Calculated properties

HSE06+D3 predicts that SiCl4 in I-42m has a volume of 31.6 Å³ per atom.

PET-OMat-S (machine-learned potential) predicts that monoclinic InAlB2P4 in Pm, No. 6 has a bulk modulus of 91 GPa.

r²SCAN gives monoclinic ZnSiPSb in Cc, No. 9 ((001)-plane biaxial strain: +0.75%) (remark: doubtful) a mean electronic relative permittivity of 12.27 and a long-wavelength refractive index (mean over directions) of 3.503.

PET-MAD-S 1.6 (machine-learned potential) gives monoclinic PbCdSn2Se4 in P2/m, No. 10 (-1.5% [100] uniaxial strain) (remark: without LO-TO splitting) a highest zone-center phonon of 149 cm⁻¹.

HISS+SOC gives Ta in Im-3m (+1.2% uniaxial strain along [111]) a calculated band gap of 0.00 eV. Experiment gives unstrained Ta (Im-3m) a band gap of 0 eV (a metal, no gap).

optB88-vdW predicts that tetragonal LaZr2Ir2 in I4/mmm, No. 139 has a calculated band gap of 0.00 eV.

AM05 gives HfTiIr6 in Fm-3m (remark: doubtful: it includes the strain energy of another functional's geometry) a formation energy of -0.72 eV per atom.

GGA-PBEsol gives tetragonal BaSr2InO in P4/mmm, No. 123 a density of states within about 0.2 eV of the Fermi level of 0.787 states/eV per atom, a shear modulus (Hill average) of 23.38 GPa, a Young's modulus (Hill average) of 58.71 GPa, an elastic constant C11 of 62.78 GPa, an elastic constant C12 of 40.35 GPa and an elastic constant C13 of 20.23 GPa.

r²SCAN predicts that orthorhombic Ag2TiS3 in Cmc2_1, No. 36 has a lowest optical phonon at the zone centre (negative if imaginary) of 23.13 cm⁻¹.

r²SCAN predicts that orthorhombic SnSi2CGe2 in Imm2, No. 44 has a lattice constant a of 3.690 Å, a lattice constant b of 3.827 Å, a lattice constant c of 16.33 Å, a density of 4.784 g/cm³ and a mean distance to the nearest neighbour of 2.242 Å.

SevenNet-l3i5 (machine-learned potential) predicts that tetragonal Zn2GeSiP4 in I-4, No. 82 has an elastic constant C44 of 42.31 GPa, a Poisson's ratio (Hill average) of 0.302, a longitudinal speed of sound in a polycrystal of 5.622 km/s, a transverse speed of sound in a polycrystal of 2.996 km/s and an elastic Debye temperature of 367.3 K.

GW (G0W0@r2SCAN) predicts that orthorhombic Hg2Mg2S3Se in Pmm2, No. 25 (same cell size and shape as Cd2Mg2S3Se) has a calculated band gap of 1.96 eV.